Simulation summary

Calculations on a C atom (bonded to 3 H and Al; C-Al 1.97 Å) of intact adsorbed AlMe3 on α-quartz SiO2(10-10) with 7.6 vicinal silanols per nm² (coverage 0.76 per nm²) with r2SCAN on r2SCAN+rVV10 geometries yield a Bader effective charge of carbon in the ground state of -0.73 e, a final-state partial charge on C from Bader analysis, including the charge of the core hole of -1.36 e and a Bader electrons gained by the adsorbate upon core-hole creation (overestimates the charge transfer) of 0.06.
Calculations on gaseous MgEtCl (name: chloro(ethyl)magnesium) with binary-encounter-Bethe (BEB) theory on G0W0 levels//ωB97X-D3(BJ) (remark: not checked against measurements) yield a Maxwellian EII rate coefficient at kT_e = 2 eV of 3.9e-16 m³/s, a Maxwellian EII rate coefficient at kT_e = 3 eV of 3.2e-15 m³/s, a Maxwellian EII rate coefficient at kT_e = 5 eV of 2e-14 m³/s and a Maxwellian EII rate coefficient at kT_e = 10 eV of 9.9e-14 m³/s.
With PBEsol ΔSCF on r2SCAN+rVV10 geometries, we obtain for a surface In atom (bonded to 5 O, and to O of the adsorbate; 1.2 Å below the adsorbate-free surface's top heavy atom) beside the adsorbed product of the step O-Sn(OMe)3* + H2O → O-Sn(OH)(OMe)2* + MeOH (earlier: Sn(OMe)4 monomer binds at O-H and loses OMe as MeOH) on a-InGaZnO4 with OH coverage of 6.9 nm⁻² (adsorbate coverage of 0.86 per nm²) (remark: its lab check passed, but had no case like this; one small patch, and a learned potential made the glass; the surface is metastable, as it has a lower form; its calibration, in a metal, may not carry over; the product may have lower forms) a BE(In 3d5/2) relative to E_vac of the surface prior to adsorption (single-line experimental calibration) of 449.33 eV.
Calculations on the F_C–F_i pair in 4H-carborundum (quasi-cubic C site, spin moment 0 μB in charge state +2 and 1 μB in charge state +1) with r2SCAN (remark: such barriers missed their lab check, and real ones can be far lower) yield a Marcus activation energy for electron capture by the defect in charge state +2 of 0.58 eV.
Calculations on the gas-phase protolysis MoCl2F3 + HF → MoClF4 + HCl with ωB97X-D3(BJ) yield a distance between the Mo and Cl atoms of the reacting bond in the first reactant of 2.21 Å, a MBO of the reacting Mo–Cl bond in reactant 1 of 1.19, a Hirshfeld atomic charge on molybdenum in reactant 1 of 0.91 e, a second reactant's reacting H–F bond length of 0.93 Å and a MBO of the reacting H–F bond in reactant 2 of 0.97.
With r2SCAN, we obtain for the Zr_La–O_i pair in hexagonal lanthanum sesquioxide (No. 164) (lowest-energy configuration for each charge state) (remark: the supercell may bias an open shell's anisotropy; not checked against measurements) a min eig(P_ij), elastic dipole tensor, q = +2, E_F − E_VBM = 0 (positive for expansion) of -3.0 eV, a second-largest principal value of the elastic dipole tensor P_ij at q = +2 with the Fermi level at the valence band edge (positive sign for expansion) of 1.4 eV and a maximum eigenvalue of the elastic dipole tensor P_ij for q = +2 and E_F = E_VBM (positive = expansive) of 8.3 eV.
With r2SCAN, we obtain for an O atom (neighbours Ga at 1.93 Å (which has 3 O), Ga at 1.93 Å (4 O), Zn at 1.96 Å (4 O), In at 2.53 Å (6 O); 2.78 Å from the defect) at an O vacancy holding one H (charge +1; as H on metal; the missing O was bonded to 1 In, 2 Ga and 1 Zn; nearest metals Ga at 1.8 Å, In at 2.3 Å, Ga at 2.8 Å, Zn at 2.9 Å and Zn at 3.2 Å) in amorphous In-Ga-Zn-O (In:Ga:Zn = 1:4:1) (remark: not checked against measurements; a learned potential made the glass; without the cell's charged background, about 0.2 eV higher per unit of positive charge; with the core hole its sign may differ) an initial-state O 1s core-level shift (CLS) from the mean O binding energy in the defect-free film of 0.92 eV and an initial-state O 1s core-level binding energy shift relative to the same atom in the defect-free structure of 1.46 eV.
Calculations on Si–N bond cleavage in the silicon nitride cluster model Si(NHSiH3)F2-NHSiH3 by two HF molecules in aqueous solution (extra explicit H2O: 3, etchant: 1 mol/L, preassociated, mechanism: associative) with ωB97M-V/SMD//B3LYP-D4 (remark: this method missed its lab check) yield an electronic energy ΔE of the product complex referenced to the free reactants of -172.9 kJ mol⁻¹.
Calculations on the etch step (*Ge)(*Si)Si(OH)2 + H2O(g) + H2O(g) → (*Ge)Si(OH)3 + *SiH + H2O(g) (H2O breaking the Si-Si back bond, with a second H2O as the proton's relay; once the site has reacted with 1 H2O) on Si0.5Ge0.5(100)-2×1 with one H saturating the dangling bond of each dimer atom (reactive Si, pre-reaction bond lengths O 1.64, O 1.65, Si 2.36, Ge 2.41 Å, 2.36 Å bond broken, 1.22 nm² supercell) with r2SCAN+rVV10 (remark: one random arrangement of the alloy; other bonds change too) yield a ΔZPE of reaction (isolated reactants to isolated products) of 0.01 eV.
Calculations on the gas-phase ligand exchange RuCl4 + Si2H6 → RuHCl3 + SiH3SiH2Cl with transition-state theory with Eckart tunneling on ωB97M-V//ωB97X-D3(BJ) (ωB97X-V for some structures) (remark: not checked against measurements; a ground state's spin is unsure; a lower saddle may exist) yield a decadic logarithm of the fraction of reactive collisions in the infinite-pressure limit at 100 °C of -12.4, a decadic logarithm of the fraction of reactive collisions in the infinite-pressure limit at 200 °C of -10.8, a decadic logarithm of the fraction of reactive collisions in the infinite-pressure limit at 300 °C of -9.7 and a decadic logarithm of the fraction of reactive collisions in the infinite-pressure limit at 400 °C of -8.9.
Calculations on platinum diffusing by the vacancy mechanism in RhSi (rhodium monosilicide) (No. 62) (Si-substitutional, in a pair with V_Si, axes chosen so that c > a > b, rich limits at Δμ_i = 0 or zero vacancy formation energy, whichever is reached first, without other compounds) with PBEsol on r2SCAN geometries (remark: the same calculation in r2SCAN missed its lab check; an upper bound; diffusion in real samples may be far faster) yield a diffusion activation energy at the equilibrium vacancy concentration under Rh-rich conditions of 1.75 eV and a diffusion activation energy at the equilibrium vacancy concentration under Si-rich conditions of 3.52 eV.
Calculations on calcium and tin co-doped zinc blende AlN, 12.5 at.% Ca and 12.5 at.% Sn on the cation sublattice (relaxed lattice parameters and positions (zero stress), one Al36Ca6Sn6N48 SQS, no configurational averaging) with r2SCAN (remark: not checked against measurements) yield a lattice constant a of 4.545 Å.
With r2SCAN+rVV10, we obtain for tetragonal P4mm BaTiO3 (001) grown on a SrO-terminated SrRuO3(001) bottom electrode and capped with an Ir(001) top electrode, in short circuit (17 cation planes thick, ending in TiO2, cubic perovskite SrRuO3 and fcc Ir strained to fit the film, abrupt single-domain model, polarized away from the top interface, at the interface that the polarization points away from) (remark: not checked against measurements) an out-of-plane separation Δz between the film's outermost cations and the electrode's terminating plane of 2.08 Å, an electrode rumpling (first atomic layer) of 0.01 Å, an area-normalized Bader charge of the adjacent half-electrode of 0.90 e/nm², a mean QTAIM charge of the outermost O atoms in the film of -1.14 e and a maximum vertical offset Δz of the film's O from its outermost cations (positive toward the electrode) of 0.04 Å.
With rev-vdW-DF2//r2SCAN+rVV10, we obtain for the reaction Mn* + 2 Cl* + 2 iPrOH(g) → Mn vacancy + Mn(OiPr)2(g) + 2 HCl(g) at a top Mn atom (originally bonded to 5 Cl) on MnCl2(10-14) (1.58 nm^2 surface supercell) (remark: r2SCAN+rVV10 missed its lab check on which materials etch) a ΔE_rxn per atom removed (overall reaction) of 3.78 eV.
Calculations on the Mg_Ga–V_Ga pair in wurtzite gallium mononitride (spin magnetic moments of 2 and 1 μB in charge states -2 and -3, respectively) with HSE06 (remark: the pair isn't bound at some charges; such barriers missed their lab check, and real ones can be far lower) yield a Marcus activation energy for electron capture by the defect in charge state -2 of 0.07 eV and a Marcus barrier for hole capture in charge state -3 of 1.03 eV.
With rev-vdW-DF2//r2SCAN+rVV10, we obtain for Ge(111), with one H on each top Ge atom, after replacing 4.8 H per nm² by Cl (1.25 nm² cell) (remark: r2SCAN+rVV10 missed its lab check on level shifts) a modification-induced vacuum level shift, measured against the potential deep inside the slab of 1.29 eV.
With DD-PBE0 on HSE06 geometries, we obtain for the Li_Ga–Zn_Ga pair in β-gallium sesquioxide (No. 12) (charge 0, spin 1/2, on the Ga site with 4 O at a mean 1.84 Å and the Ga site with 4 O at a mean 1.84 Å, about C1 symmetry, nucleus: Ga with 4 O at 1.82 to 1.87 Å, 1.87 Å from the atom with the most spin) (remark: the isotropic part lacks core polarization) a Fermi contact term for ⁶⁹Ga of -75.5 MHz and a Ga-69 dipolar hyperfine constant A_dip (A∥ = A_iso + 2A_dip) of 1.35 MHz.
Calculations on an O atom (bonded to 2 Ga at 1.79 to 1.80 Å) in amorphous In-Ga mixed oxide with a molar In-to-Ga ratio of 1:2 (defect-free quenched configuration #8) with r2SCAN with semicore states (remark: such values missed their lab check; a learned potential made the glass; the sign means little, as η is near 1) yield a ¹⁷O quadrupole coupling constant (C_Q) of 4.69 MHz.
With dielectric-dependent range-separated hybrid r2SCAN, we obtain for a vacancy of In beside an adatom of H in free-standing monolayer InSe (remark: a lower state was found; such values missed their lab check) a (2+/0) thermodynamic transition level above the valence band edge of 0.59 eV, a (2+/0) thermodynamic transition level below the conduction band edge of 2.59 eV and a CTL (+2/0) w.r.t. vacuum of -6.36 eV.
Calculations on the gas-phase ligand exchange WO2Cl2 + SiH2I2 → WO2ClI + SiH2ClI with ωB97M-V//ωB97X-D3(BJ) yield an Eckart tunneling correction factor for the highest transition state at 100 °C of 1, an Eckart tunneling correction factor for the highest transition state at 200 °C of 1, an Eckart tunneling correction factor for the highest transition state at 300 °C of 1 and an Eckart tunneling correction factor for the highest transition state at 400 °C of 1.
Calculations on Os_Zn in wurtzite zinc monoxide (No. 186) (charge +3, spin 1/2, about Cs symmetry, nucleus: Os with 5 O at 1.79 to 2.07 Å, part of the defect and with the most spin) with PBEsol on HSE06 geometries (remark: transition-metal guests' couplings missed their lab check; much of the isotropic part may be the PAW potential's error; the PAW potential made test molecules' isotropic parts too large; the orbital term is left out, and may be large; the isotropic part lacks core polarization) yield an isotropic part of the ¹⁸⁹Os hyperfine tensor of -198 MHz.
With HSE06 on r2SCAN+rVV10 geometries, we obtain for a 2-QL Al2Se3 film (α-In2Se3 prototype) with AcBbA–BcCaB stacking and a tetrahedral–tetrahedral interface (atomic planes listed from the bottom, A/B/C for anions and a/b/c for cations) (remark: not checked against measurements) a calculated electronic band gap of 2.27 eV.
With harmonic transition-state theory on rev-vdW-DF2, we obtain for the dissociation of adsorbed Al(CH3)3 into adsorbed Al(CH3)2 and adsorbed CH3 on Mo(110) bearing 2.3 acetylacetonate ligands per nm² (1.75 nm² cell, acac: acetylacetonate) (remark: this method missed its lab check on clean surfaces' barriers; the layer has a lower arrangement that the search missed; may be too fast, as any rise to the separated fragments isn't counted) a log10 k_f(200 °C) in s⁻¹ of 11.4, a log10 k_f(300 °C) in s⁻¹ of 11.7, a log10 k_f(400 °C) in s⁻¹ of 12.0 and a base-10 logarithm of the reaction probability per incident gas molecule at 300 °C, if not blocked by the layer of 0.0.
Calculations on a Zn atom (bonded to 4 O; 3.65 Å from the defect) at an O vacancy (charge 0; the missing O was bonded to 1 In and 3 Zn; nearest metals Zn at 1.5 Å, Zn at 2.0 Å, Zn at 2.4 Å, In at 2.5 Å and Zn at 3.1 Å) in amorphous In-Zn oxide (In:Zn = 1:5) with LAK on r2SCAN geometries (remark: such values missed their lab check; a learned potential made the glass) yield a ⁶⁷Zn NQCC (C_Q) of -8.7 MHz.